Computed values

Compound	Symmetry	Theory	Remark	Mixing enthalpy with respect to P6/mmm ScIr3B2 and P6/mmm ScCo3B2 [meV atom⁻¹]
orthorhombic Sc2Co3Ir3B4	Cmmm	GAM	doubtful: the cell and its end members may not have kept one structure	39.55